Simulation summary

* bixbyite In₂O₃ (Ia3̄), Ca substituting for In (Ca_In): hybrid DFT (HSE06) (remark: shallow levels aren't counted) lowest stable charge state -1 e
* indium sulfide In₂S₅ (C2/c): hybrid DFT (HSE06) calculated monolayer energy gap 2.14 eV
* SrGa₂As₂O₇ (R32), H interstitial (Hᵢ): r2SCAN with HSE06 band edges (remark: The perfect crystal gains by a distortion that a defect or a carrier set off in another calculation, so it is probably unstable at 0 K, and these numbers are for the undistorted form) (-1/+1) defect level above the top of the valence band 3.29 eV, (-1/+1) defect level below the bottom of the conduction band 2.09 eV
* double perovskite NaCa₂IO₆, Li substituting for Ca (Li_Ca): r2SCAN with HSE06 band edges (remark: further charges may be stable) PL FWHM (300 K, electron capture, initial charge 0) 0.73 eV
* La4As3 (I-43d), (110) surface, ending in half a plane of As over LaAs: r2SCAN+rVV10 workfunction 3.14 eV
* alpha-quartz SiO2 (P3221), Ge on Si's site next to Ge on Si's site: PBE0 binding energy E_b for (Ge_Si–Ge_Si)⁰ from Ge_Si⁰ + Ge_Si⁰ (positive = bound) 0.01 eV
* NaDySe2 (R-3m), Se vacancy, in the growth that favours it most: r2SCAN+rVV10 with HSE06 band edges (remark: further charges may be stable) E_f(q = +2, E_F = E_VBM) -2.52 eV, E_f(q = +1, E_F = E_VBM) -1.04 eV, E_f(q = 0, E_F = E_VBM) 1.24 eV
* polar orthorhombic HfO₂, diffusion of Hf-site Nb via Hf vacancies, triply negative: RPA+ on r2SCAN's orbitals (remark: The r2SCAN search in the smaller supercell gave a path whose top lies 0.3 eV above this path's highest saddle in that same cell; this method missed its lab check) migration energy barrier in the [0 0 1] direction 2.78 eV